Calculations on a substitutional sulfur impurity at the chlorine site (S_{Cl}) in a sheet of Cl6 Lu1 Y1 (1/24 substitution) with PBEsol yield an ionisation energy of 7.37 eV. With PBEsol, we obtain for ordered Cd0.5Zn0.5O (Cm, No. 8) a volume per atom of 13.8 Å³ per atom. Calculations on a substitutional phosphorus impurity at the sulfur site (P_{S}) (site 3 of 3) in ordered SnS1.5Se0.5 (P3m1, No. 156) (1/12 substitution) with LDA (remark: doubtful: it includes the strain energy of another functional's geometry) yield a ΔE_sub of 1.98 eV. Calculations on I1 In4 La3 (I4/mcm, No. 140) with r2SCAN+D4 (remark: doubtful: it includes the strain energy of another functional's geometry) yield a formation energy per atom of -0.94 eV per atom. Calculations on a substitutional selenium impurity at the arsenic site (Se_{As}) (site 1 of 2) in Al3 As1 P2 (P1, No. 1) (1/4 substitution) with PBE yield a lattice constant a of 3.939 Å, a b-axis length of 6.860 Å, a c-axis length of 10.41 Å, an average distance from the dopant site to its 4 nearest neighbors of 2.547 Å and a ΔV/V (per-atom volumes) of -0.384 %. Calculations on the (010) surface of Ni2GeSi (Pmc21) (16.9 Å film) with PBEsol yield a surface formation energy of 2.25 J/m^2. Calculations on a (110)-oriented surface of chalcopyrite ZnSnAs2 (I-42d, No. 122) (d_slab = 8.3 Å) with r2SCAN yield an average nearest-neighbor distance of 2.485 Å, a slab thickness between the outermost nuclei of 6.766 Å and a min. internuclear distance of 2.417 Å. Calculations on the (010) surface of Au2Ag (Immm) (10.2 Å film) with PBEsol yield a surface formation energy of 1.15 J/m^2. Calculations on a (11-20) thin film of ordered GaP0.5Sb0.5 (roughly 8 Å in thickness, outermost Sb sites occupied by Bi) with HSEsol yield a conduction band minimum below the vacuum level of 3.52 eV. Calculations on a (001)-oriented surface of powellite (CaMoO4) (d_slab = 5.8 Å) with PBE yield a surface formation energy of 0.35 J/m^2. Calculations on Al5InP3As3 (Cm) with B3LYP yield a calculated Eg of 2.79 eV. With MACE-MPA-0+D3(BJ) (machine-learned potential), we obtain for O4 Sn3 Zn1 (Amm2, No. 38) (remark: without LO-TO splitting) a highest Γ-point phonon frequency of 495 cm^-1. Calculations on a 2D slab of Bi1 S3 Sb1 (C2/m, No. 12) (N = 2 layers) with PET-OMat-S+D3(BJ) (machine-learned potential) yield a cleavage energy of 0.33 J/m^2. With HSE06@PBE, we obtain for a sheet of SnSSe (Cm) (1 layer) a calculated Eg (direct) of 1.610 eV. Calculations on a neutral cobalt-on-niobium antisite (Co_{Nb}) in Al1 Co2 Nb1 (P4/mmm, No. 123) (vs. pure elements, 32 atoms/cell) with r2SCAN (remark: doubtful: it includes the strain energy of another functional's geometry) yield a defect formation enthalpy ΔHf of 0.26 eV. With r2SCAN, we obtain for C2 Cr1 Ti1 (R-3m, No. 166) (remark: doubtful) an electronic density of states near the Fermi level (within about 0.2 eV) of 0.468 states/eV per atom and an avg. Fermi velocity vF of 2.992 10⁵ m/s. With PBE+D3(BJ), we obtain for a 2D slab of ordered AlSb0.5As0.5 (P4mm, No. 99) (N = 3 layers) an electronic density of states near the Fermi level (within about 0.2 eV) of 0.091 states/eV per atom. Calculations on ScGaO3 (R3c) with PBEsol yield a lattice constant a of 5.166 Å and a c-axis length of 13.72 Å. With r2SCAN, we obtain for Al5 Cu1 Ni4 (P4/m, No. 83) a lattice constant a of 6.473 Å and a c-axis length of 2.847 Å. Calculations on a (100)-oriented surface of C1 N3 Ta2 W2 (Imm2, No. 44) (d_slab = 4.4 Å) with r2SCAN yield an average nearest-neighbor distance of 2.073 Å, a slab thickness between the outermost nuclei of 2.807 Å and a min. internuclear distance of 2.018 Å. Calculations on Cl substituting for O (site 5 of 5) in NbVO5 (Cc) (1 in 20) with HSE06+D3(BJ) yield a calculated energy gap between occupied and unoccupied states of 2.196 eV, a total spin moment ms of the cell of 1 μ_B and a largest single-site spin moment (m_max) of 0.657 μ_B. With r2SCAN, we obtain for S1 Se1 Ta2 Te2 (P3m1, No. 156) (remark: doubtful: it includes the strain energy of another functional's geometry) a mixing energy relative to Ta2Se3S and Ta2Te3S in the P3m1 structure of 4.344 meV/atom. Calculations on a (10-10)-oriented surface of C1 Ge1 Si2 (P63mc, No. 186) (d_slab = 14.7 Å) with PBEsol yield an electronic density of states near the Fermi level (within about 0.2 eV) of 0.227 states/eV per atom. With PBEsol, we obtain for the (010) surface of In3Al2GaP3As3 (Cm) (18.4 Å film) a conduction band minimum below the vacuum level of 4.20 eV.